Simulation summary

Compound  Space group  Case  Method  Remark  D(E) averaged from about 0.4 eV below to about 0.4 eV above EF [states/eV per atom]
WTi3O8  Cmmm  -  PBEsol  doubtful  0.487
ZrMoN2  P-6m2  V_Zr^{×}, 36-atom cell  PBEsol  -  0.291